When a pair made of the N vacancy and substitutional Li on the Al site (V_{N}–Li_{Al}) in w-AlN (charge 0, spin 1/2, about Cs symmetry, nucleus: N with 4 Al at 1.85 to 1.91 Å, 1.85 Å from the atom with the most spin, mean of 2 alike, the lower in isotropic coupling's size of 2 such) is calculated with DFT-HSE06, the ¹⁴N A-tensor eigenvalue of smallest magnitude is 4.02 MHz, the ¹⁴N A-tensor eigenvalue of intermediate magnitude is 4.09 MHz, the largest-magnitude principal value of the ¹⁴N hyperfine tensor is 8.51 MHz and the core spin-polarisation contribution to the ¹⁴N Fermi contact term is -1.28 MHz. We ran a mean-field microkinetic model on optB88-vdW//rev-vdW-DF2 (worse than guessing on published processes) on the thermal Ir ALD process (precursor: Ir(C2H4)2(C5H5), reactant: O3, substrate: Ir(111)) (doses: 10 Pa for 2 s then 100 Pa for 10 s, with 5 s purges) (remark: this model missed its lab check; the model has no sink for the precursor's carbon, so any that stays limits growth; saturation is unsure, as dense layers rebuild the surface; self-limited growth; the outcome rests on a by-product's vapour pressure, which is very unsure) and found that its net growth per cycle (GPC) of Ir at 400 °C is 0.56 atoms/nm². We ran finite-field PBEsol on those unreacted Si-H bonds that were held in place (9 per cell) around the step Si2H6(g) → Si2H5* + H* (at two bonded surface atoms (bare Ge and bare Ge)) on otherwise H-covered Si(110) (1.3 nm² cell) (remark: not checked against measurements; each bond is taken as a local mode) and found that its summed IR stretch intensity (before the step, E ⊥ surface) is 65 km/mol. We ran BEEF-vdW on rev-vdW-DF2 geometries on an ordered monolayer of the amine C10H6F17N (R-NH2 → RNH2*, R = 1H,1H,2H,2H-perfluorodecyl) on bare θ-TaN(0001), ending in Ta (Γ = 2.69 molecules nm⁻², 1/cell) (remark: this kind of calculation missed its lab check; such changes were mostly too negative) and found that its work function change upon coating is -1.21 eV. We ran DFT-PBEsol on the 8-formula-unit CaTiO3 perovskite supercell with 1 Cd substituted for Ca (at zero stress, Pm phase, pseudocubic a ≤ b ≤ c) (remark: not checked against measurements; the perovskite cell's tilts and polarity may come from its cation order; the cell is polar, so this may be a frozen ferroelectric's response; includes local shifts around the defects) and found that its polarization estimated from nominal ionic charges is 11.6 μC/cm². We ran harmonic transition-state theory on optB88-vdW//rev-vdW-DF2 on the reaction Pt(CH2CHCH2)2* → Pt(CH2CHCH2)* + CH2CHCH2* on Si-terminated PtSi(011) (axes b < a < c) precovered with 5.7 Cl per nm² (1.58 nm² cell) (remark: the same calculation in rev-vdW-DF2 missed its lab check on clean surfaces' barriers; the saddle is mainly another motion than the bond's breaking; may be too fast, as any rise to the separated fragments isn't counted) and found that its lg(k_fwd/s⁻¹) at 200 °C is 9.9, its lg(k_fwd/s⁻¹) at 300 °C is 10.5, its lg(k_fwd/s⁻¹) at 400 °C is 10.9 and its log10 of the unblocked reaction probability per gas-surface encounter at 300 °C (no blocking by the layer) is -2.3. We ran DFT-PBEsol on the SnS-type monolayer PbGeTe2 with Ge and Te in the upper half and Pb and Te in the lower half (diagonally displaced polar state, full cell relaxation) (remark: not checked against measurements) and found that its energy referenced to the polar state is 9.38 meV per 4-atom cell. We ran DFT-HSE06 on an O vacancy with added Cl near the interface of amorphous HfO2 on amorphous SiO2 (0.3 Å into the amorphous HfO2 from interface 1) (remark: one site in one model; not checked against measurements) and found that its energy gain on capture of a free Cl atom (positive if bound) without change of the charge state +1 is 4.21 eV, its energy gain on capture of a free Cl atom (positive if bound) without change of the charge state 0 is 1.63 eV and its Cl binding energy with EF at the conduction band edge of a-HfO2 (free-atom reference, positive = bound) is 4.35 eV. When an extra Rh atom in amorphous TeO2 (Fermi level at mid-gap) is calculated with PBEsol on r²SCAN geometries (remark: not checked against measurements; a learned potential made the glass; no lower charge was tried), the preferred charge state is -1 e. When a pair made of substitutional Ge on the Al site and substitutional Ga on the Al site (Ge_{Al}–Ga_{Al}) in α-Al2O3 in R-3c, no. 167 (charge -1, atom: O with 2 Al at 1.81 to 1.83 Å, 1 Ga at 2.00 Å and 1 Ge at 2.30 Å, 2.0 Å from the defect) is calculated with HSE06 ΔSCF on r²SCAN geometries (remark: such values missed their lab check), the EB(O 1s) − EB(O 1s, perfect crystal) is -1.24 eV. When a Ga atom (bonded to 4 O at 1.85 to 1.87 Å) in amorphous GaZnO_x (Ga/Zn = 1/1) (defect-free, melt-quenched sample 5) is calculated with r²SCAN with semicore states (remark: such values missed their lab check; a learned potential made the glass), the ⁷¹Ga QCC (C_Q) is 7.9 MHz. When the reaction CH3OH* → CH2OH* + H* on Mo(321) precovered with 1.2 PhEt per nm² (1.67 nm² cell, PhEt: ethylbenzene) is calculated with harmonic transition-state theory on rev-vdW-DF2 (remark: this method missed its lab check on clean surfaces' barriers; any barrier to entering the layer is left out), the log10 of the unblocked reaction probability per gas-surface encounter at 300 °C (no blocking by the layer) is -1.0. When Sb_Si in the outermost plane of the mixed Mo/Si-terminated tetragonal MoSi2(110) surface (off-site relaxation of Sb) is calculated with BEEF-vdW on rescaled rev-vdW-DF2 geometries (remark: the same calculation in rev-vdW-DF2 missed its lab check on pure metals), the E_form(Sb_Si) with respect to SbH3(g) − 3/2 H2(g) and solid Si is -1.50 eV and the ΔE_seg (this site minus the equivalent site at 4.5 Å depth) is -2.36 eV. We ran r²SCAN+rVV10 on (Y, P) co-doped anatase TiO2 (1 Y_Ti + 1 P_Ti in 16 f.u.) (stress-free Pm cell, most stable ordering found, in the frame of the ideal anatase cell with a ≤ b) (remark: not checked against measurements; includes local shifts around the defects) and found that its average a-axis polar displacement of titanium atoms is 0.000 Å, its mean Ti polar displacement along the b axis is 0.004 Å and its mean polar off-centring of titanium along the c axis is 0.002 Å. We ran optB86b-vdW on r²SCAN geometries on vacancy-assisted Ga migration in RuSi in Pm-3m, no. 221 (substitutional on the Si site, paired with V_Si) (remark: not checked against measurements; activation energies built on it missed their lab check) and found that its Em (3D) is 1.66 eV and its highest saddle-point energy for solute jumps, relative to the most stable solute–vacancy pair is 1.66 eV. When the elementary step Al(CH3)3* → Al(CH3)2* + CH3* over the Al termination of Al3Ti(110) covered by an additional 17.1 Al atoms per nm² (1.4 nm² surface supercell) is calculated with rev-vdW-DF2 (remark: the surface itself rearranges), the length of the breaking Al-C bond in the transition state is 2.96 Å, the magnitude of the TS imaginary frequency with the slab atoms held fixed is 49 cm^-1, the q_Bader(ads) at the TS is -0.29 e and the zero-point energy correction to the forward activation energy is -0.02 eV. When a HfS2-supported HfSSe layer (Se-Hf-S upward) in AbC BaC registry (registry given bottom first, anions in caps, strained to a shared lattice constant a) is calculated with HSE06 on r²SCAN+rVV10 geometries (remark: not checked against measurements), the VBM at Γ relative to the vacuum level above is -6.272 eV, the VBM weight on layer 1 from the bottom is 0.00 %, the VBM weight on layer 2 from the bottom is 100 %, the E_CBM(M) − E_vac (top side) is -4.918 eV, the contribution of layer 1 from the bottom to the conduction band minimum is 90 % and the contribution of layer 2 from the bottom to the conduction band minimum is 10 %. We ran RPBE on a single zinc adatom at an A-type step, with its square microfacet, on Co(0001) and found that its E(step foot) − E(terrace) is -0.393 eV. We ran DD-RSH-CAM on substitutional As on the O site (As_{O}) in ordered inverse spinel Zn2SnO4 in P4_122, no. 91 (8d site, nearest neighbors 3 Zn + 1 Sn, mean bond length 2.04 Å) (remark: a lower state may be missing; the carriers may be the host's own; a charge may not be stable; a further charge may be stable; this method missed its lab check) and found that its maximum stable charge state is 7 e. We ran rev-vdW-DF2 on r²SCAN+rVV10 geometries on the reaction Se-Se + H2O → Se-OH + H-Se of one molecule with one Se-Se bond in amorphous As2Se3 (mean over 3 typical bonds) (remark: barely checked against measurements; a learned potential made the glass; probably about 0.2 eV too low, to judge by coupled cluster on molecules; many such bonds gave no path) and found that its barrier height ΔE‡ relative to the infinitely separated molecule and glass is 1.49 eV and its reaction barrier measured from the molecule's most stable state beside the bond is 1.87 eV. We ran r²SCAN on HSE06 geometries on a pair made of substitutional N on the O site and substitutional Cu on the Zn site (N_{O}–Cu_{Zn}) in wurtzite ZnO in P6_3mc, no. 186 (charge +3, spin 1/2, about Cs symmetry, nucleus: N with 1 O at 1.25 Å and 1 Cu at 1.88 Å, part of the defect and with the most spin) (remark: may be spin-contaminated; in a test radical the isotropic part was over 25% off the all-electron value) and found that its ¹⁴N Fermi contact hyperfine constant is 44.6 MHz and its nitrogen-14 anisotropic hyperfine parameter (A∥ − a)/2 is -25.6 MHz. We ran HISS on N at an interstitial site (N_{i}) in ordered Hf0.5Zr0.5O2 in Pc, no. 7 (M_tot = 1 μ_B at q = +4, M_tot = 0 μ_B at q = +3, metastable state at q = +3) (remark: one charge is never the lowest (negative U); an unsure charge correction; the host also self-traps holes; such values missed their lab check) and found that its vertical photoionization energy for hole emission from charge state +4 is 3.22 eV. When an In atom (with a share of the trapped electrons; neighbours O at 2.10, 2.12 and 2.21 Å; nearest metal Ga at 2.85 Å; 1.4 Å from the defect) at an O vacancy (charge 0; the missing O was bonded to 1 In and 2 Ga; nearest metals In at 1.4 Å, Ga at 1.8 Å, Ga at 2.3 Å, In at 3.5 Å and In at 3.5 Å) in a-InGaZnO (In:Ga:Zn = 3:1:1) is calculated with LAK on r²SCAN geometries (remark: such values missed their lab check, which had only other elements; a learned potential made the glass; it may ionize in a larger cell), the quadrupole coupling constant C_Q of ¹¹⁵In is -195 MHz and the EFG tensor asymmetry is 0.79. We ran r²SCAN-D4//ωB97X-D3(BJ) on the gas-phase reaction Pt(NH2)2F4 + NH3 → Pt(NH2)3F3 + HF (remark: the same calculation in ωB97M-V missed its lab check on transition metals' reaction enthalpies; spin-contaminated; a species has a lower, rearranged form) and found that its enthalpy of reaction at 298 K is -52.4 kJ/mol. When Al-deficient site (V_Al) with added H close to the a-Al2O3/a-InGaZnO4 interface (1.8 Å deep in a-Al2O3, measured from interface 1) is calculated with HISS (remark: one site in one model; not checked against measurements), the energy gain on capture of a free H atom (positive if bound) without change of the charge state -1 is 4.85 eV. We ran ωB97X-D3(BJ) on gaseous Pt(CH3)(cod)(OH) (cod: 1,5-cyclooctadiene) and found that its magnitude of the dipole moment is 3.96 D. We ran G0W0@ωB97X-D3(BJ)//ωB97X-D3(BJ) on gaseous Si(allyl)(OMe)3 (name: (allyl)trimethoxysilane) and found that its binding energy of the occupied level numbered 7 from the HOMO, degenerate sets counted once is 13.1 eV, its binding energy of the occupied level numbered 8 from the HOMO, degenerate sets counted once is 13.8 eV, its binding energy of the occupied level numbered 9 from the HOMO, degenerate sets counted once is 14.6 eV, its binding energy of the occupied level numbered 10 from the HOMO, degenerate sets counted once is 15.1 eV, its binding energy of the occupied level numbered 11 from the HOMO, degenerate sets counted once is 15.4 eV and its binding energy of the occupied level numbered 12 from the HOMO, degenerate sets counted once is 15.5 eV. We ran HSE06 ΔSCF on r²SCAN+rVV10 geometries on a C atom (in C9H24HfN3; bonded to 3 H and N; one of 3 alike) of the adsorbed product of the step O-H* + Hf(NEtMe)4 → O-Hf(NEtMe)3* + HNEtMe on hydroxylated monoclinic ZrO2(-111) surface (4.5 bridging OH/nm²) (surface coverage 0.75 nm⁻²) (remark: not checked against measurements; the product may have lower forms) and found that its core-level C 1s binding-energy shift relative to C bonded to 3 H and N in gaseous Hf(NEtMe)4, a mean over 4 such atoms is -0.51 eV. We ran ωB97X-D3(BJ) on the gas-phase oxidative addition CuCp + HCl → CuHCpCl (remark: a species has a lower, rearranged form; the path may end in a higher isomer of the product; a species is a high-lying triplet, not what would really form) and found that its q(Cu) (Hirshfeld, product) is 0.42 e. We ran RPBE at r²SCAN's lattice on a pair made of substitutional N on the O site and substitutional F on the O site (N_{O}–F_{O}) in rutile SnO2 in P4_2/mnm, no. 136 (charge 0, C2v symmetry, local vibrational mode: the 3rd highest of 3, in a phonon gap) (remark: its lab check passed, but had no case like this) and found that its ν_harm is 427 cm^-1. When W on In's site in InAl3P4 in P-43m (an ordered alloy) is calculated with DFT-HSE06, the dNN(W–P) at q = -1 is 2.43 Å and the tungsten displacement from the lattice site in the -1 charge state is 0.01 Å. We ran LAK with a full core hole on r²SCAN geometries on an O atom (neighbours Zn at 1.92 Å (which has 4 O), Zn at 1.93 Å (4 O), In at 2.08 Å (6 O)) in amorphous InZnO_x (In/Zn = 1/2) (melt-quench model no. 4, without defects, 1 eV smearing, energy calibration from the experimental ZnO peak position) (remark: such values missed their lab check; a learned potential made the glass) and found that its O K-edge absorption onset at a cross section of 0.25 Mb is 531.53 eV, its E_centroid (O K-edge XAS, 528–548 eV) is 538.30 eV, its energy position of peak 1 of 3 in the O K-edge X-ray absorption near-edge structure is 534.0 eV, its photon energy of O K-edge absorption peak 2 of 3 is 537.8 eV and its O K-edge XANES peak position (peak 3 of 3) is 541.4 eV.